Calculated properties

monoclinic Ag2Ga2Se3Te in C2, no. 5 (fixed Ag2Al2TeSe3 cell) was studied in evGW0@r2SCAN, where its theoretical minimum direct band gap equals 1.358 eV. Within DD-RSH-CAM, Cs3TeO4F in P-43m is found to have a theoretical minimum direct band gap of 8.227 eV. rhombohedral Al4As3In3P4 in R3m, no. 160 was studied in B3LYP, where its theoretical minimum direct band gap equals 2.033 eV. Within DFT (PBEsol), MgZnS2 in Pmmn is found to have a theoretical minimum direct band gap of 1.391 eV.